Simulation summary

formula	symmetry	case	functional	remark	result
gas-phase ion-pair formation e⁻ + BMe2(NHtBu) → BMe(NHtBu)⁺ + CH3⁻ + e⁻	-	-	r2SCAN-D4//ωB97X-D3(BJ)	not checked against measurements	thermochemical threshold at 0 K 9.71 eV
InGaZnO4 (amorphous, quench rate = 270 K/ps)	-	O atom (bonded to 1 Ga and 1 Zn; to 1 In, 1 Ga and 1 Zn without the defect; 1.47 Å from the defect) at interstitial H (charge -1; as a hydroxyl; nearest metals Ga at 2.2 Å, In at 2.6 Å, In at 2.6 Å, Zn at 2.9 Å and In at 3.4 Å)	LAK on r2SCAN geometries	such values missed their lab check; a learned potential made the glass; it may ionize in a larger cell; metals trap two of the electrons, and in HSE06 such forms are almost never as stable as charge +1	¹⁷O quadrupole coupling constant (C_Q) 3.73 MHz
one N atom replacing one O atom in amorphous In-Ga-Zn oxide (In:Ga:Zn atomic ratio 4:2:3)	-	EF − E_CBM = 0, vs. ½N2 and ½O2	DD-PBE0	a learned potential made the glass; not checked against measurements, and a related check on crystals missed	root-mean-square deviation of the formation energy from its site average, charge +1 0.31 eV; root-mean-square deviation of the formation energy from its site average, charge -1 0.33 eV
face-centered cubic Rh	-	-	r2SCAN	not checked against measurements	ballistic conductance per unit area across the (001) plane 2.38 ×10¹⁵ S/m²; ballistic conductance per unit area across the (110) plane 2.32 ×10¹⁵ S/m²; ballistic conductance per unit area across the (111) plane 2.22 ×10¹⁵ S/m²; direction-averaged specific Sharvin conductance 2.33 ×10¹⁵ S/m²
amorphous SiO2 surface model (OH coverage = 4.1 nm⁻²)	-	band of the bend of OH bonded to Si (mixed with the Si-O stretch of OH bonded to Si; motion of the slab's own bonds; the lower in wavenumber of 2 such; one mode per cell) at the reacting site before the step O-H* + SiHCl3 → O-SiHCl2* + HCl, 1.5 nm² surface cell	r2SCAN+rVV10	one small patch, and a learned potential made the glass; less sure, as it couples to atoms that were held	contribution of the assigned motion to the band 62 %
Cu-Al compound CuAl2	No. 140	Ga diffusing by the vacancy mechanism, substitutional on the Al site, paired with V_Al	r2SCAN	not checked against measurements; an upper bound; activation energies built on it missed their lab check	migration energy in the (110) plane 0.65 eV; upper bound on the 3D migration barrier 1.00 eV; E_saddle,max (solute hops) − E_min (solute–vacancy pair) 0.40 eV
wurtzite GaN with Zn on 4.17% of the cation sites and Ta on 2.08% of the cation sites	-	stress-free, one quasi-random Ga45Zn2TaN48 cell	r2SCAN+rVV10	not checked against measurements	lattice parameter a 3.187 Å; unit-cell dimension along the c axis 5.183 Å
pair of neutral H and Co atoms in vacuum	-	lab energies for Co on stationary H, classical scattering off the repulsive wall of the lowest electronic state found	scalar-relativistic r2SCAN	not checked against measurements	nuclear stopping cross-section εn at an incident energy of 5947 eV 143 eV Å²; nuclear stopping cross-section εn at an incident energy of 17840 eV 203 eV Å²; nuclear stopping cross-section εn at an incident energy of 59465 eV 240 eV Å²; nuclear stopping cross-section εn at an incident energy of 178396 eV 211 eV Å²
w-AlN	-	vacancy–vacancy defect pair (V_N–V_Al), charge -2, atom: Al with 4 N at 1.78 to 1.92 Å, 3.1 Å from the defect	r2SCAN ΔSCF	such values missed their lab check, which had only other elements	ΔEB(Al 2p) relative to the perfect crystal -1.39 eV; initial-state contribution to the Al 2p core-level shift relative to the perfect crystal -1.37 eV; ΔEB(Al 2p) due to final-state effects (vs. the pristine host) -0.02 eV
pair of neutral H and Ne atoms in vacuum	-	lowest-energy state found, μ > 0 for Ne(δ+) polarity	scalar-relativistic r2SCAN	-	dipole moment with the atoms 0.25 Å apart 2.04 D; dipole moment with the atoms 0.3 Å apart 2.09 D; dipole moment with the atoms 0.35 Å apart 2.10 D; dipole moment with the atoms 0.4 Å apart 2.11 D; dipole moment with the atoms 0.45 Å apart 2.12 D; dipole moment with the atoms 0.5 Å apart 2.17 D
O vacancy in the near-interface region of amorphous Al2O3 on (001)-oriented bixbyite In2O3	-	1.2 Å into the amorphous Al2O3 from interface 1, total charge 0, reaction: the O vacancy + H2 → 2 H on its cations	r2SCAN+rVV10	one path at one site in one model; an end point may not be fully relaxed; a lower spin state wasn't relaxed; not checked against measurements	barrier height for the reverse reaction 1.01 eV
bare Re(0001)	-	etch step CCl4(g) → CCl3 (on 2 Re) + Cl (on 3 Re), where the CCl3 is held only through its Cl, with no bond from its C to the surface (CCl4 breaking its C-Cl bond), 1.05 nm² cell	RPBE//r2SCAN+rVV10	not checked against measurements	ΔE‡ relative to the adsorbed state 0.01 eV; transition-state energy relative to the separated reactants 0.12 eV; overall barrier height, max(Ej − Ei) for state j after state i 0.12 eV
Ru	No. 194	substrate-free layer, 1.07 nm thick, parallel to the (0001) plane, 5-atomic-layer-thick film	PBEsol on rescaled r2SCAN geometries	this method missed its lab check on elements' work functions	workfunction ϕ 5.07 eV
clean Cu(110) surface after uptake of 1.4 O atoms/nm²	-	removal of one surface atom as CuO(g), 0.72 nm² supercell	r2SCAN+rVV10	not checked against measurements; an upper bound	E_removal (easiest site found, any ligands from the surface) 5.84 eV
MgCp2 adsorbed on Si(100)-(2×1), with one Cl on each dimer atom	-	coverage 0.85 per nm², intact	r2SCAN+rVV10	-	Bader net charge on the adsorbed molecule or its fragments 0.02 e; VL shift upon adsorption -0.11 eV
gas-phase reaction VCp2 + HF → VCpF + CpH	-	-	r2SCAN-D4//PBE0-D3(BJ)	not checked against measurements; the saddle lies below the separated products; the barrier from the reactants' complex may be much higher	enthalpy of activation at 298 K (one step, relative to separated reactants) 44.2 kJ/mol
Al2O3 film on the Al0.25Ga0.75N(0001) substrate	-	O atom (bonded to 4 Al at 1.83 to 2.01 Å; 2.2 Å from the defect's centre; 2.6 Å into the amorphous Al2O3 from the interface at the Ga face (0001) of Al0.25Ga0.75N) at an O vacancy (charge +2; 0.8 Å into the amorphous Al2O3 from the interface at the Ga face (0001) of Al0.25Ga0.75N) in a stack	r2SCAN ΔSCF on HSE06 geometries	atoms' shifts narrowly missed their lab check; one small model of the interface; the glass has partly ordered	ΔBE (O 1s, same atom, with defect minus without) 1.39 eV
Pca2₁ ZrO2 with 18.8% Sb on cation sites, compensated by vacancies on 4.69% of O sites	-	unstressed, disorder represented by a single Zr26Sb6O61 quasirandom cell	PBEsol	not checked against measurements	lattice parameter a 5.331 Å; lattice parameter b 5.093 Å; unit-cell dimension along the c axis 5.128 Å
HfO2 in the polar orthorhombic Pca2₁ phase with Sr on 6.25% of the cation sublattice, layered by filling adjacent cation planes ⊥ b in turn, and charge-compensating vacancies on 3.12% of O sites	-	no external stress, supercell composition Hf30Sr2O62	r2SCAN+rVV10	-	effective CN of Sr 6.9; average length of bonds to Sr 2.477 Å; effective CN of Hf 6.5; average length of bonds to Hf 2.122 Å; effective CN of O 3.3; average length of bonds to O 2.124 Å
polar o-phase (Pca21) HfO2 (110) film with 5 layers of metal ions and vacuum on both sides	-	polar c axis, bare surfaces	HSE06 on r2SCAN+rVV10 geometries	not checked against measurements; the k-mesh can miss a band edge	electron affinity from the bulk band edge for the surface with the higher vacuum level 0.85 eV; bulk-based EA of the surface with the lower E_vac 0.75 eV
N2O adsorbed on bare CoSi2(111), ending in a Si-Co-Si trilayer	-	coverage 0.91 per nm², reacted: split into N2 (on Co) and O (on Si), 1 N-O bond opened	vdW-DF2	not checked against measurements; other products may be lower	adsorption energy of the reacted state relative to the gas-phase molecule (negative if exothermic) -3.78 eV
gaseous TaCl5(NCMe)⁻	-	doublet, anion of: (acetonitrile)pentachlorotantalum	ωB97X-D3(BJ)	-	net Hirshfeld charge on the Ta atom 0.39 e; minimum Hirshfeld charge on a single Cl atom -0.35 e; maximum Hirshfeld partial charge among the Cl atoms -0.27 e; Hirshfeld charge on the acetonitrile ligand 0.16 e; Hirshfeld spin density on Ta 0.73; lowest spin population on an individual chlorine atom from Hirshfeld analysis 0.00
clean GaAs(110)	-	neutral Al atom on Ga's site, 1.35 nm² cell	HSE06-D3(BJ)//r2SCAN+rVV10	r2SCAN+rVV10 missed its lab check	segregation energy, 6th atomic layer → first (top) atomic layer (negative = favourable) 0.22 eV; 6th-to-2nd-layer segregation energy, negative when segregation is favoured -0.04 eV; subsurface segregation energy from layer 6 to layer 3, negative if favored 0.00 eV; E(layer 4) − E(layer 6) 0.00 eV
RuAl	Pm-3m	interstitial O, under 1 bar of O2, if no compound forms	RPBE on rescaled r2SCAN geometries	not checked against measurements; beyond the dilute limit, so only a formal value	common logarithm of the equilibrium O-to-host atom ratio in solid solution at 100 °C -1.2